Calculated properties

| Compound | Space group | System | Functional | Remark | Surface energy [J/m2] |
|---|---|---|---|---|---|
| V-Ir compound V5Ir | Cmmm | (010) facet, 6.2 Å slab | DFT (LDA) | doubtful: it includes the strain energy of another functional's geometry | 3.8 |